Computed values

compound	case	theory	Si–H_LG distance (LG: leaving group) [angstrom]
intermediate in the aqueous cleavage of the Si-H bond of Si(OSiH3)2(SiH3)-H (a cluster model of silicon's native oxide) by OH⁻	3 further explicit waters, etchant at 1 mol/L, associative path; at this point: adduct	B3LYP-D4/C-PCM	1.500